When a defect pair of a Si-on-Hf substitution and an O vacancy defect in baddeleyite-type hafnia is calculated with hybrid DFT (HSE06) (remark: some electrons of Si_Hf–v_O(-4) may be the host's own; shallow levels aren't counted), the minimum stable charge is -4 e.
We ran r2SCAN+rVV10 on ScTa2S6 (space group C2/m) and found that its exfoliation energy is 20.6 meV/Å², its per-atom exfoliation energy is 72 meV/atom, its exfoliation energy E$_{exf}$ referenced to a more stable stacking sequence is 20.8 meV/Å², its N(E$_F$) of the monolayer is 0.34 per eV per atom and its monolayer WF is 5.39 eV.
When a (20-1)-oriented monoclinic AgCuIn$_2$Te$_2$Se$_2$ surface (space group C2, no. 5) (top layer Se, then AgIn and, on the other side, top layer CuInTe$_2$, then Se) is calculated with r2SCAN+rVV10, the average surface formation energy is 0.42 J m⁻² and the azimuthally averaged mean surface stress (tensile > 0) is 0.4 N/m.
When a defect pair of a N-on-B antisite defect and H at an interstitial site in h-boron nitride (space group P6$_3$/mmc, no. 194) is calculated with DFT (r2SCAN), the pairing energy (N$_{\mathrm{B}}^{0}$ + H$_{\mathrm{i}}^{+1}$ -> (N$_{\mathrm{B}}$–H$_{\mathrm{i}}$)$^{+1}$, positive means attraction) is 1.36 eV and the pairing energy (N$_{\mathrm{B}}^{0}$ + H$_{\mathrm{i}}^{0}$ -> (N$_{\mathrm{B}}$–H$_{\mathrm{i}}$)$^{0}$, positive means attraction) is 2.50 eV.